DFT results

DFT-HSE06 predicts that CrVSiO5 (space group C2/c) has a formation energy from the elements of -2.71 eV atom⁻¹.

r2SCAN+rVV10 predicts that Au2SbSe3 (space group P1) has a formation energy from the elements of -0.09 eV atom⁻¹.